First-principles data

According to r²SCAN, vacancy-mediated K diffusion in CoSi2 (cobalt disilicide) (Fm-3m) (on Si's site, paired with a vacancy of Si, rich limits set by the pure elements or spontaneous vacancies, ignoring other compounds) (remark: this method missed its lab check; an upper bound; diffusion in real samples may be far faster) has a Co-rich activation energy for diffusion via equilibrium vacancies of 1.25 eV and a Si-rich activation energy for diffusion via equilibrium vacancies of 1.86 eV. According to optB86b-vdW on r²SCAN geometries, vacancy-mediated Zn diffusion in IrO2 (iridium dioxide) (P4_2/mnm) (on Ir's site, paired with a vacancy of Ir, rich limits set by the pure elements or spontaneous vacancies, ignoring other compounds) (remark: the same calculation in r2SCAN missed its lab check; a structure wasn't relaxed in its final electronic state; diffusion in real samples may be far faster) has an Ir-rich activation energy for diffusion via equilibrium vacancies of 7.10 eV and an O-rich activation energy for diffusion via equilibrium vacancies of 4.26 eV. According to PBEsol on r²SCAN geometries, vacancy-mediated Ag diffusion in MoP (molybdenum monophosphide) (P-6m2) (on P's site, paired with a vacancy of P, rich limits set by the pure elements or spontaneous vacancies, ignoring other compounds) (remark: the same calculation in r2SCAN missed its lab check; diffusion in real samples may be far faster) has a Mo-rich activation energy for diffusion via equilibrium vacancies of 3.42 eV and a P-rich activation energy for diffusion via equilibrium vacancies of 4.95 eV. At the RPBE on r²SCAN geometries level, Sn migration by the vacancy mechanism in Ni2Al3 (P-3m1) (starting from Sn on Ni's site and a vacancy of Ni, whose lowest pair has Sn moved to Al's site, rich limits set by the pure elements or spontaneous vacancies, ignoring other compounds) (remark: the same calculation in r2SCAN missed its lab check; an upper bound; diffusion in real samples may be far faster) shows a Ni-rich activation energy for diffusion via equilibrium vacancies of 3.12 eV and an Al-rich activation energy for diffusion via equilibrium vacancies of 1.63 eV. According to RPBE on r²SCAN geometries, vacancy-mediated Co diffusion in CuAl2 (copper dialuminide) (I4/mcm) (starting from Co on Al's site and a vacancy of Al, whose lowest pair has Co moved to Cu's site, rich limits set by the pure elements or spontaneous vacancies, ignoring other compounds) (remark: the same calculation in r2SCAN missed its lab check; diffusion in real samples may be far faster) has a Cu-rich activation energy for diffusion via equilibrium vacancies of 1.65 eV and an Al-rich activation energy for diffusion via equilibrium vacancies of 1.88 eV. At the optB86b-vdW on r²SCAN geometries level, vacancy-mediated Cd diffusion in VN (vanadium mononitride) (P-6m2) (on V's site, paired with a vacancy of V, rich limits set by the pure elements or spontaneous vacancies, ignoring other compounds) (remark: the same calculation in r2SCAN missed its lab check; a structure wasn't relaxed in its final electronic state; diffusion in real samples may be far faster) shows a V-rich activation energy for diffusion via equilibrium vacancies of 6.75 eV and a N-rich activation energy for diffusion via equilibrium vacancies of 4.01 eV. According to PBEsol on r²SCAN geometries, vacancy-mediated Pt diffusion in ZrSi2 (zirconium disilicide) (Cmcm) (on Si's site, paired with a vacancy of Si, axes c < a < b, rich limits set by the pure elements or spontaneous vacancies, ignoring other compounds) (remark: the same calculation in r2SCAN missed its lab check; diffusion in real samples may be far faster) has a Zr-rich activation energy for diffusion via equilibrium vacancies of 2.12 eV and a Si-rich activation energy for diffusion via equilibrium vacancies of 3.26 eV. According to RPBE on r²SCAN geometries, vacancy-mediated Re diffusion in Mo3Si (trimolybdenum silicide) (Pm-3n) (on Mo's site, paired with a vacancy of Mo, rich limits set by the pure elements or spontaneous vacancies, ignoring other compounds) (remark: the same calculation in r2SCAN missed its lab check; diffusion in real samples may be far faster) has a Mo-rich activation energy for diffusion via equilibrium vacancies of 4.69 eV and a Si-rich activation energy for diffusion via equilibrium vacancies of 4.28 eV.